1. zinc-blende FeN, +0.8% uniaxial strain along [110]: GGA-PBEsol near-Fermi-level density of states (DOS, window half-width ≈ 0.2 eV) 0.646 states/eV per atom, mean carrier speed at the Fermi energy 3.695 10⁵ m/s, E(ε) − E(0) 0.451 meV per atom, applied uniaxial stress (σ > 0 for tension) 1.918 GPa
2. CuNiF$_4$ (space group Cmmm), +3% uniaxial strain along [100], other dimensions held: WC near-Fermi-level density of states (DOS, window half-width ≈ 0.2 eV) 0.833 states/eV per atom, near-E$_F$ spin polarization -10.13 %, largest local magnetic moment (spin contribution) 1.632 μB
3. La2CuAl (space group P4/mmm), -1.5% uniaxial strain along [001], other dimensions held: vdW-DF-cx near-Fermi-level density of states (DOS, window half-width ≈ 0.2 eV) 0.873 states/eV per atom, mean carrier speed at the Fermi energy 3.251 10⁵ m/s, E(ε) − E(0) 1.455 meV per atom, applied uniaxial stress (σ > 0 for tension) -1.320 GPa
4. cuprostibite (Cu$_2$Sb): LAK near-Fermi-level density of states (DOS, window half-width ≈ 0.2 eV) 0.264 states/eV per atom
5. TiRhAl$_2$ (space group I4/mmm), on the lattice of TiCoAl2: GGA-PBEsol near-Fermi-level density of states (DOS, window half-width ≈ 0.2 eV) 0.805 states/eV per atom, mean carrier speed at the Fermi energy 2.357 10⁵ m/s, near-E$_F$ spin polarization 71.52 %, largest local magnetic moment (spin contribution) 0.865 μB
6. TaPtTe$_4$ (space group P2/m): rev-vdW-DF2 near-Fermi-level density of states (DOS, window half-width ≈ 0.2 eV) 0.615 states/eV per atom
7. Cu3AuBr4 (space group I4/mmm): PW91 (remark: doubtful) near-Fermi-level density of states (DOS, window half-width ≈ 0.2 eV) 0.207 states/eV per atom
8. PtCoGeSi (space group Pmc2$_1$): r²SCAN+rVV10 near-Fermi-level density of states (DOS, window half-width ≈ 0.2 eV) 0.205 states/eV per atom
9. TiNb (space group Cmmm): SCAN near-Fermi-level density of states (DOS, window half-width ≈ 0.2 eV) 1.625 states/eV per atom, mean carrier speed at the Fermi energy 3.741 10⁵ m/s
10. Sr$_2$NbTiO$_6$ (space group P4/mmm), +1.6% uniaxial strain along [001], other dimensions held: AM05 near-Fermi-level density of states (DOS, window half-width ≈ 0.2 eV) 0.201 states/eV per atom
11. ZrW$_2$ (space group Fd-3m), +2.4% uniaxial strain along [111]: DFT-LDA near-Fermi-level density of states (DOS, window half-width ≈ 0.2 eV) 0.459 states/eV per atom, E(ε) − E(0) 7.634 meV per atom, applied uniaxial stress (σ > 0 for tension) 6.107 GPa
12. Co$_3$NiSi$_4$ (space group R3), on the lattice of Co3PtSi4: GGA-PBEsol near-Fermi-level density of states (DOS, window half-width ≈ 0.2 eV) 0.420 states/eV per atom
13. eta carbide (Fe$_2$C): GGA-PBEsol near-Fermi-level density of states (DOS, window half-width ≈ 0.2 eV) 0.816 states/eV per atom, near-E$_F$ spin polarization -51.45 %, largest local magnetic moment (spin contribution) 1.584 μB
14. KGaBr3 (space group R3c): GGA-PBE near-Fermi-level density of states (DOS, window half-width ≈ 0.2 eV) 0.205 states/eV per atom
15. TiTaRu$_2$ (space group P4/mmm), +1% biaxial strain in the (001) plane: GGA-PBE (remark: doubtful: the average over energy may be far from the value at the Fermi level itself, and can even change the other way) near-Fermi-level density of states (DOS, window half-width ≈ 0.2 eV) 0.828 states/eV per atom
16. TiMoH (space group Amm2), -1.6% biaxial strain in the (001) plane: GGA-PBEsol near-Fermi-level density of states (DOS, window half-width ≈ 0.2 eV) 0.653 states/eV per atom, mean carrier speed at the Fermi energy 4.228 10⁵ m/s, E(ε) − E(0) 7.033 meV per atom, average in-plane stress (tensile positive) -6.177 GPa
17. MgN2 (space group I4/mmm): DFT-LDA near-Fermi-level density of states (DOS, window half-width ≈ 0.2 eV) 0.515 states/eV per atom, mean carrier speed at the Fermi energy 4.267 10⁵ m/s
18. HfTiSiGe (space group Pmm2): GGA-PBEsol near-Fermi-level density of states (DOS, window half-width ≈ 0.2 eV) 0.444 states/eV per atom
19. Ni$_3$Ag$_3$Sn$_2$ (space group Pmm2), -0.8% uniaxial strain along [001]: GGA-PBE near-Fermi-level density of states (DOS, window half-width ≈ 0.2 eV) 0.619 states/eV per atom, E(ε) − E(0) 0.197 meV per atom, applied uniaxial stress (σ > 0 for tension) -0.296 GPa
20. SbAlNP (space group P3m1), on the lattice of GaAlNP: GGA-PBEsol near-Fermi-level density of states (DOS, window half-width ≈ 0.2 eV) 0.176 states/eV per atom
21. MoRu$_2$Al (space group Fm-3m): PW91 near-Fermi-level density of states (DOS, window half-width ≈ 0.2 eV) 0.964 states/eV per atom, mean carrier speed at the Fermi energy 2.401 10⁵ m/s
22. Li6NBi (space group P-6m2), on the lattice of Li6NSb: DFT-LDA near-Fermi-level density of states (DOS, window half-width ≈ 0.2 eV) 0.053 states/eV per atom
23. VTa2Si6 (space group Fmmm): GGA-PBE near-Fermi-level density of states (DOS, window half-width ≈ 0.2 eV) 0.343 states/eV per atom
24. Ge9C (space group Imm2): GGA-PBEsol (remark: doubtful) near-Fermi-level density of states (DOS, window half-width ≈ 0.2 eV) 0.057 states/eV per atom